Simulation summary

Crystal & Case & Theory & Remark & Result \\
\hline
1L-Al$_2$Te$_3$ (α-In$_2$Se$_3$ type) & relaxed from a polar start, fourfold metal below and sixfold above & DFT-LDA & not checked against measurements & calculated band-gap energy 0.80 eV \\
Ba/Mo co-doped tetragonal ZrO$_2$ (P42/nmc) with 3.12% Ba and 3.12% Mo on the cation sites & stress-free, one quasi-random Zr30BaMoO64 cell & HSE06 on r2SCAN+rVV10 geometries & not checked against measurements & calculated band-gap energy (counting any defect levels) 3.62 eV \\
zinc blende AlN with In on 16.7% of the cation sites and Gd on 16.7% of the cation sites & stress-free, one quasi-random Al32In8Gd8N48 cell & r2SCAN meta-GGA & the same calculation in HSE06 missed its lab check; 4f levels left out & calculated band-gap energy (counting any defect levels) 2.56 eV \\
perovskite cell of 8 SrTiO$_3$ units with co-substitution of 4 Sr by Nd and 4 Ti by Al & one quasi-random cell, stress-free, space group Cc & HSE06 on r2SCAN+rVV10 geometries & not checked against measurements; 4f levels left out & calculated band-gap energy 4.03 eV \\
ZrO$_2$:La,Sc (antipolar Pbca, La = 3.12% of cations, Sc = 3.12% of cations, compensating V_O = 1.56% of O sites) & stress-free, one quasi-random Zr30LaScO63 cell & HSE06 on r2SCAN+rVV10 geometries & not checked against measurements & calculated band-gap energy (counting any defect levels) 5.03 eV \\
charge-compensated La/Si co-doped polar orthorhombic HfO$_2$ (Pca2_1) with La on 12.5% and Si on 6.25% of cation sites and vacancies on 3.12% of O sites & stress-free, one quasi-random Hf26La4Si2O62 cell & HSE06 on r2SCAN+rVV10 geometries & not checked against measurements & calculated band-gap energy (counting any defect levels) 5.78 eV \\
wurtzite AlN co-doped with Mg (16.7% of cation sites) and Si (16.7% of cation sites) & (0001) film at -1% biaxial strain, one quasi-random Al32Mg8Si8N48 cell & HSE06 on r2SCAN+rVV10 geometries & this method missed its lab check & calculated band-gap energy (counting any defect levels) 4.37 eV \\
polar Pca2₁ phase of HfO$_2$ with 12.5 cat.% Al and compensating vacancies on 3.12% of O sites & clamped to the polar phase's (111) plane at 0% biaxial strain, in its own lowest orientation, one quasi-random Hf28Al4O62 cell & HSE06 on r2SCAN+rVV10 geometries & not checked against measurements & calculated band-gap energy (counting any defect levels) 5.51 eV \\
antipolar Pbca phase of HfO$_2$ with Ca and W substituted on 3.12% and 3.12% of the cation sites, respectively & stress-free, one quasi-random Hf30CaWO64 cell & HSE06 on r2SCAN+rVV10 geometries & not checked against measurements & calculated band-gap energy (counting any defect levels) 3.89 eV \\
La-doped Pbcn HfO$_2$ (6.25 cat.% La) with compensating O vacancies on 1.56% of O sites & clamped to the polar phase's (111) plane at +1% biaxial strain, in its own lowest orientation, one quasi-random Hf30La2O63 cell & HSE06 on r2SCAN+rVV10 geometries & not checked against measurements & calculated band-gap energy (counting any defect levels) 5.06 eV \\
polar Pca2₁ phase of Hf$_{0.5}$Zr$_{0.5}$O$_2$ with 3.12 cat.% Zn and compensating vacancies on 1.56% of O sites & (111) film at +2% biaxial strain, one quasi-random Zr16Hf15ZnO63 cell & r2SCAN meta-GGA & not checked against measurements & calculated band-gap energy (counting any defect levels) 4.01 eV \\
polar Pca2₁ phase of HfO$_2$ with 6.25 cat.% Li and compensating vacancies on 4.69% of O sites & stress-free, one quasi-random Hf30Li2O61 cell, uniform polarization reversal through the tetragonal structure & HSE06 on r2SCAN+rVV10 geometries & the tetragonal structure is distorted & calculated band-gap energy (at the transition state) 5.80 eV \\
polar Pca2₁ phase of Hf$_{0.5}$Zr$_{0.5}$O$_2$ with 3.12 cat.% Sr and compensating vacancies on 1.56% of O sites & (111) film at +1% biaxial strain, one quasi-random Zr16Hf15SrO63 cell, uniform polarization reversal with the polar and spacer layers swapping roles & HSE06 on r2SCAN+rVV10 geometries & - & calculated band-gap energy (at the transition state) 5.45 eV \\
3-layer stack of α-In2Se3-type Ga2Se3 (fourfold side down) in AbBcA BcCaB CaAbC stacking & sites lettered from the bottom, anions in capitals & r2SCAN+rVV10 & not checked against measurements; rough, as the gap is nearly or fully closed & calculated band-gap energy 0.02 eV \\
monoclinic (P21/c) ZrO$_2$ with La on 3.12% of cation sites and H on 1.56% of anion sites & stress-free, one quasi-random Zr31LaO63H cell & DFT-LDA & not checked against measurements & calculated band-gap energy (counting any defect levels) 3.63 eV \\
anatase TiO$_2$ supercell of 12 formula units containing 4 V substituted for Ti and 1 Ti vacancy & lowest arrangement found, stress-free, space group P1 & r2SCAN+rVV10 & not checked against measurements & calculated band-gap energy 2.14 eV \\
wz-Al$_{0.75}$Sc$_{0.25}$N with Hf and compensating vacancies on 6.25% and 2.08% of the cation lattice sites, respectively & (0001) film at -1% biaxial strain, one quasi-random Al32Sc12Hf3N48 cell, lowest unconstrained path found for polarization reversal in 48 formula units & HSE06 on r2SCAN+rVV10 geometries & - & calculated band-gap energy (at the transition state) 3.59 eV \\
Sn-doped polar orthorhombic HfO$_2$ (Pca2₁) with Sn on 6.25% of cation sites & (111) film at 0% biaxial strain, one quasi-random Hf30Sn2O64 cell, uniform polarization reversal through the tetragonal structure & HSE06 on r2SCAN+rVV10 geometries & - & calculated band-gap energy (at the transition state) 5.87 eV \\
rock-salt CaO supercell with 2 of its 16 Ca atoms replaced by Zn & one quasi-random cell, stress-free, space group Fmm2 & DD-PBE0 on r2SCAN+rVV10 geometries & not checked against measurements & calculated band-gap energy 5.97 eV \\
wurtzite Zn0.67Mg0.33O with La on 8.33% of the cation sites and compensating vacancies on 4.17% of the cation sites & stress-free, one quasi-random Zn26Mg16La4O48 cell, uniform polarization reversal through the layered hexagonal structure & HSE06 on r2SCAN+rVV10 geometries & includes an atom's hop to another site & calculated band-gap energy (at the transition state) 3.20 eV \\
polar orthorhombic ZrO$_2$ (Pca2₁) with N on 3.12% of anion sites, charge-compensated by vacancies on 1.56% of O sites & clamped to the polar phase's (111) plane at -2% biaxial strain, in its own lowest orientation, Zr32O61N2 cell & r2SCAN meta-GGA & not checked against measurements & calculated band-gap energy (counting any defect levels) 3.80 eV \\
wurtzite ZnO co-doped with Li (25% of cation sites) and B (25% of cation sites) & stress-free, one quasi-random Zn24Li12B12O48 cell & HSE06 on r2SCAN+rVV10 geometries & this method missed its lab check & calculated band-gap energy (counting any defect levels) 3.65 eV \\
Zn:ZrO$_2$ in the antipolar Pbca phase, 3.12 cation% Zn, with compensating V_O on 1.56% of O sites & clamped to the polar phase's (111) plane at 0% biaxial strain, in its own lowest orientation, one quasi-random Zr31ZnO63 cell & DFT-LDA & not checked against measurements & calculated band-gap energy (counting any defect levels) 3.48 eV \\
polar orthorhombic (Pca21) ZrO$_2$ with Sc on 12.5% of the cation sites and W on 6.25% of the cation sites & stress-free, one quasi-random Zr26Sc4W2O64 cell, uniform polarization reversal through the tetragonal structure & HSE06 on r2SCAN+rVV10 geometries & - & calculated band-gap energy (at the transition state) 3.98 eV \\
Ba-doped tetragonal (P42/nmc) Hf$_{0.5}$Zr$_{0.5}$O$_2$ with Ba on 6.25% of cation sites and compensating vacancies on 3.12% of O sites & clamped to the polar phase's (111) plane at 0% biaxial strain, in its own lowest orientation, one quasi-random Hf15Zr15Ba2O62 cell & DFT-LDA & not checked against measurements; the tetragonal cell is distorted, and is tetragonal only on average & calculated band-gap energy (counting any defect levels) 3.90 eV \\
BaTiO$_3$ perovskite, 2 Ba replaced by K and 2 Ti replaced by Nb, 8 formula units & one quasi-random cell, stress-free, space group Cm & HSE06 on r2SCAN+rVV10 geometries & not checked against measurements & calculated band-gap energy 3.44 eV \\
monolayer ZrSSe on monolayer GaSe, Se-Zr-S from the bottom, in AbbA CaB stacking & sites lettered from the bottom, anions in capitals, strained to a common lattice & HSE06 on r2SCAN+rVV10 geometries & not checked against measurements & calculated band-gap energy 1.17 eV \\
two-layer SnSSe on ZrSe$_2$ heterostructure in the AbC AcB stacking, with Se-Sn-S sequence from the bottom in the top layer & sites lettered from the bottom, anions in capitals, strained to a common lattice & HSE06 on r2SCAN+rVV10 geometries & not checked against measurements & calculated band-gap energy 1.09 eV \\
bilayer of GaSe-type Ga2SSe (S-Ga-Ga-Se from the bottom) on H-MoTe2 in AbA BaaB stacking & sites lettered from the bottom, anions in capitals, strained to a common lattice & HSE06 on r2SCAN+rVV10 geometries & not checked against measurements & calculated band-gap energy 1.35 eV \\
polar orthorhombic (Pca21) Hf0.5Zr0.5O2 with Ce on 12.5% of the cation sites & clamped to the polar phase's (111) plane at +2% biaxial strain, in its own lowest orientation, one quasi-random Hf14Zr14Ce4O64 cell & HSE06 on r2SCAN+rVV10 geometries & not checked against measurements & calculated band-gap energy (counting any defect levels) 3.74 eV \\
AbC BcA-stacked SnSSe/SnS$_2$ heterobilayer with SnSSe on top, ordered Se-Sn-S from the bottom & sites lettered from the bottom, anions in capitals, strained to a common lattice & HSE06 on r2SCAN+rVV10 geometries & not checked against measurements & calculated band-gap energy 1.34 eV \\
ZB ZnO:Li (Li on 4.17% of cation sites, compensating V_O on 2.08% of O sites) & stress-free, one quasi-random Zn46Li2O47 cell & HSE06 on r2SCAN+rVV10 geometries & this method missed its lab check & calculated band-gap energy (counting any defect levels) 2.41 eV \\